At the r2SCAN meta-GGA level, the (30-31)[1-210] symmetric tilt grain boundary in hcp Ru (pulled along its normal at 0 K with the lateral lattice held, 60-site bicrystal 2.7 Å across at its narrowest with boundaries 12 Å apart, 450 eV cutoff, strain counted from the clean bicrystal's length) (remark: a lower structure of the boundary may exist; the cell's two boundaries interact) shows an interatomic distance of the Ru-Ru pair the load elongates most, at the ideal strength point of 4.88 Å, a radius of the largest void, to the nearest nucleus, at the highest stress of 2.7 Å and a maximum relative lateral slip of neighbor atoms at the stress maximum of 0.8 Å.